Calculated properties

α-cristobalite SiO2(101) with 4.9 single silanols per nm², C atom (in a molecule with no bond to the surface; bonded to 2 H and 2 C; one of 2 alike) of intact adsorbed BuNH2, coverage 0.61 per nm² / r²SCAN ΔSCF on r²SCAN+rVV10 geometries (remark: its lab check passed, but had no case like this) / EB(C 1s) (adsorbate-free surface E_vac = 0, calibrated to one experimental line) 290.23 eV
hydroxylated monoclinic HfO2(-111), with 2.3 terminal OH and 2.3 bridging OH per nm², C atom (bonded to 3 H and C; one of 2 alike) of intact adsorbed tricarbonyl(2,3-dimethylbutadiene)ruthenium, coverage 0.76 per nm² / PBEsol ΔSCF on r²SCAN+rVV10 geometries (remark: its lab check passed, but had no case like this) / EB(C 1s) (adsorbate-free surface E_vac = 0, calibrated to one experimental line) 290.21 eV
Ru(0001) surface with a monolayer of hydrogen adsorbed at fcc hollow sites, C atom (in C4H9O; bonded to 2 H, O and C) of reacted butanal (turned into C4H9O (with H from the slab, on Ru)), θ = 0.99 nm⁻² / RPBE ΔSCF on r²SCAN+rVV10 geometries (remark: its lab check passed, but had no case like this; other products may be lower) / C 1s core-level binding energy (CLBE, Fermi-level reference, aligned to one measured peak) 285.86 eV